Simulation summary

Task: estimate the optB86b-vdW on r2SCAN geometries result for vacancy-mediated migration of Co in RuSi (Pm-3m) (on the Ru sublattice, in a pair with one Ru vacancy) (remark: not checked against measurements; an upper bound; activation energies built on it missed their lab check).
Answer: migration barrier (in all three dimensions) 3.60 eV and top of the highest hop in which the guest moves (above the lowest guest-vacancy pair) 2.76 eV

Task: estimate the r²SCAN result for vacancy-mediated migration of Be in NbAl3 (I4/mmm) (on the Al sublattice, in a pair with one Al vacancy) (remark: not checked against measurements; activation energies built on it missed their lab check).
Answer: migration barrier (within the (001) plane) 1.28 eV, upper bound on the migration barrier (in all three dimensions) 1.30 eV and top of the highest hop in which the guest moves (above the lowest guest-vacancy pair) 1.28 eV

Q: What does r²SCAN give for vanadium interstitial migration in Ti2CN (I41/amd) (ordered alloy) (remark: not checked against measurements)?
A: The migration barrier (along [100]) is 0.66 eV, the migration barrier (in all three dimensions) is 1.01 eV and the solution energy at the highest saddle (against bulk V) is 8.09 eV.

Q: What does r²SCAN give for Ca interstitial migration in zinc-blende AlAs (F-43m) (path: the lowest for long-range travel, charge +2) (remark: not checked against measurements)?
A: The migration barrier is 1.50 eV, the migration volume (positive if pressure raises the barrier) is 7.1 Å³, the slope of the migration barrier with tensile biaxial strain in the (001) plane is -35 meV/%, the slope of the migration barrier with tensile strain under uniaxial stress along [110] (minimum over orientations) is -65 meV/% and the slope of the migration barrier with tensile strain under uniaxial stress along [110] (maximum over orientations) is 31 meV/%.

Task: estimate the PBEsol on r2SCAN geometries result for Sn interstitial migration in WC (P-6m2) (remark: not checked against measurements).
Answer: migration barrier (within the (001) plane) 2.65 eV and solution energy at the highest saddle (against bulk Sn) 16.33 eV

Q: What does PBEsol give for diffusion of the substitutional Zr–V_Ru complex along the [1-10]-axis Σ3 (111) symmetric tilt grain boundary of RuAl (CsCl type) (remark: not checked against measurements; the defect's lowest form includes an antisite, and might come apart)?
A: The migration barrier (along [1-10]) is 3.21 eV, the migration barrier (along [11-2]) is 3.21 eV, the migration barrier in the easiest direction minus the bulk's is 0.67 eV and the migration barrier in the easiest direction minus the bulk's, plus the segregation energy is -0.88 eV.

Q: What does r²SCAN give for Sc migration by the vacancy mechanism in NiSi2 (Fm-3m) (starting from Sc on Ni's site and a vacancy of Ni, whose lowest pair has Sc moved to Si's site) (remark: not checked against measurements; an upper bound; activation energies built on it missed their lab check)?
A: The migration barrier (in all three dimensions) is 3.74 eV and the top of the highest hop in which the guest moves (above the lowest guest-vacancy pair) is 1.67 eV.

Task: estimate the optB86b-vdW on r2SCAN geometries result for vacancy-mediated migration of Cr in AuAl2 (Fm-3m) (on the Al sublattice, in a pair with one Al vacancy) (remark: not checked against measurements; activation energies built on it missed their lab check).
Answer: migration barrier (in all three dimensions) 1.04 eV and top of the highest hop in which the guest moves (above the lowest guest-vacancy pair) 1.08 eV